Calculated properties

gaseous TaF5(C2H4), name: (ethylene)pentafluorotantalum; PBE0-D3(BJ)//ωB97X-D3(BJ) (remark: not checked against measurements; DFT may falsely share the charge between the ion's pieces); IP_ad (cation is a complex of weakly interacting fragments) 10.04 eV
Si(100)-(2×1), with one H on each dimer atom, then modified (added HCl: 0.8 per nm²), recoil ejection of Cl from the surface, kick along the outward normal to the Cl atom, which has 1 Cl-Si bond to the surface and is outermost, 1.18 nm² cell at 0 K; r2SCAN (remark: Bader's method divides the host's own bonds unreliably); mean partial charge from Bader analysis on the silicon attached to it before momentum transfer 0.57 e
the aqueous equilibrium [Co(H2O)6]²⁺ + CH4N2O ⇌ [Co(CH4N2O)(H2O)5]²⁺ + H2O, ligand, in any protonation state: urea; LC-ωPBE-D3(BJ)/SMD//B3LYP-D4 with no outer waters (remark: the same calculation in ωB97M-V/SMD missed its lab check; the method's mean absolute error on like measurements is 8.8 log units); log10 of the association constant at 25 °C 0.7
the gas-phase dissociative electron attachment e⁻ + CoMe(CO)4 → CoMe(CO)3⁻ + CO; B2GP-PLYP-D3(BJ)//ωB97X-D3(BJ) (remark: not checked against measurements; the double hybrid and the other functionals disagree; spin-contaminated); thermodynamic threshold energy at 0 K 1.38 eV
freestanding (010)-oriented monoclinic HfO2 (P21/c) thin film with a thickness of 6 cation layers, NH3 uptake: 2 per 26 Å² per face; HSE06 on r2SCAN+rVV10 geometries (remark: not checked against measurements; sensitive to the arrangement of H); absolute value of the vacuum-level discontinuity across the film 0.01 eV; Δ(E_vac − E_VBM) relative to the bare film (bulk VBM, mean of the two faces) -3.65 eV
magnesium-doped HfO2, monoclinic P21/c polymorph, 3.12% cation-site substitution, 1.56% of O sites vacant as compensation, in-plane lattice fixed to the polar phase's (001) plane at -1% biaxial strain, most stable orientation of this phase, one Hf31MgO63 special quasirandom structure; PBEsol (remark: not checked against measurements); tr(ε^S)/3 (static, relative) 17.4; static permittivity normal to the film at fixed strain, with its long axis along the film's normal and its twofold axis in the film's plane 14.9; ε∞ (mean) 4.91; lowest principal static κ at fixed strain 14.6; median principal value of the static relative permittivity tensor, constant strain 18.5; largest principal static dielectric constant at fixed strain 19.2
water-solvated [MgCl(OH)(H2O)4] complex, octahedral, spin multiplicity 1; ωB97M-V/SMD//B3LYP-D4 with 12 explicit outer waters; summed IAO partial charge of the outer waters -0.05 e
neutral Ba atom interacting with a neutral Hg atom in vacuum, spin-polarized (unrestricted), lowest state found; scalar-relativistic ωB97M-V (remark: unlike r2SCAN's); difference between the numbers of majority- and minority-spin electrons at 0.8 Å 4; difference between the numbers of majority- and minority-spin electrons at 2.8 Å 0.00; difference between the numbers of majority- and minority-spin electrons at 3 Å 0.00
an isolated pair of neutral Na and P atoms, lowest electronic state found; scalar-relativistic r2SCAN; highest occupied molecular orbital energy at a separation of 0.8 Å -4.94 eV; highest occupied molecular orbital energy at a separation of 0.9 Å -4.80 eV; highest occupied molecular orbital energy at a separation of 1 Å -4.71 eV; highest occupied molecular orbital energy at a separation of 1.1 Å -4.66 eV; highest occupied molecular orbital energy at a separation of 1.2 Å -4.62 eV; highest occupied molecular orbital energy at a separation of 1.3 Å -4.57 eV
a free-standing (101) film of 4 cation layers cut from anatase (I41/amd) TiO2, 2×1 cell, with 4 HF taken up on each face per 39 Å² cell; one-shot HSE06 on r2SCAN+rVV10 orbitals and geometries (remark: not checked against measurements); specific surface energy (mean of both faces, relative to the crystal and free HF at 0 K) -0.96 J/m²; [E(slab + n HF) − E(bare slab) − n E(HF)]/n -0.929 eV
zinc-blende GaAs (F-43m), P on Ga's site, charge +2, no free-carrier scattering, 1e20 defects/cm³; r2SCAN + T-matrix and Boltzmann transport (remark: this method missed its lab check on dopants that give free carriers; the defect's scattering is probably a little low); mean phonon scattering rate at 0.5 THz due solely to defect-induced IFC changes 0.0042 ns⁻¹; mean phonon scattering rate at 1 THz due solely to defect-induced IFC changes 0.074 ns⁻¹; mean phonon scattering rate at 1.5 THz due solely to defect-induced IFC changes 0.71 ns⁻¹; mean phonon scattering rate at 2 THz due solely to defect-induced IFC changes 12 ns⁻¹; mean phonon scattering rate at 3 THz due solely to defect-induced IFC changes 31 ns⁻¹; mean phonon scattering rate at 4 THz due solely to defect-induced IFC changes 11 ns⁻¹
oxygen vacancy (V_O) in amorphous indium gallium zinc oxide with In:Ga:Zn = 10:1:1, sample #4 (177 atoms), Fermi level at the CBM, relative to ½O2; DD-PBE0 (remark: a learned potential made the glass; not checked against measurements); E_form (q = +2, most stable site) 1.69 eV; E_form (q = 0, most stable site) 2.41 eV
hydroxylated (-111) surface of monoclinic ZrO2, with 4.5 bridging OH groups per nm², reaction O-H* + HfCl4 → O-HfCl3* + HCl at a full inhibitor layer of bis(dimethylamino)dimethylsilane (bound by SiMe2(NMe2)2 + H* → SiC4H12N* + C2H7N; 2.3 per nm²), less one molecule per cell,, cell footprint 1.33 nm²; r2SCAN+rVV10 (remark: not checked against measurements); apparent barrier (transition state vs. separated reactants) -2.15 eV; transition-state energy relative to the adsorbed state 1.14 eV; inhibitor-induced shift in transition-state energy (inhibited minus uninhibited surface, each at its best site) 0.21 eV; adsorbed-product state energy with respect to the isolated reactants -2.49 eV; ΔEr for non-interacting reactants going to non-interacting products -2.15 eV
wurtzite GaN (P63mc), Ga on N's site, charge +2, spin 1, about C3v symmetry, nucleus: N with 4 Ga at 1.92 to 1.95 Å, 6.41 Å from the atom with the most spin, mean of 6 alike; r2SCAN on HSE06 geometries (remark: the sign means little, as η is near 1); ¹⁴N nuclear quadrupole coupling constant -0.16 MHz
one hafnium atom replacing aluminum in the uppermost plane of the aluminum-terminated (001) face of theta-CuAl2; BEEF-vdW on rescaled rev-vdW-DF2 geometries (remark: the same calculation in rev-vdW-DF2 missed its lab check on pure metals; run without spin, though it may be magnetic); energy to replace one aluminum atom with hafnium using the elemental solids as reservoirs 0.19 eV; seg. energy (ref. like site at depth 4.7 Å, negative favors this site) 0.55 eV
gas-phase protolysis Si(CH3)3(N(CH3)2) + HCOOH → Si(CH3)3(OCHO) + HN(CH3)2; ωB97M-V//ωB97X-D3(BJ); κ_Eck at 100 °C for the highest-lying TS 1; κ_Eck at 200 °C for the highest-lying TS 1; κ_Eck at 300 °C for the highest-lying TS 1; κ_Eck at 400 °C for the highest-lying TS 1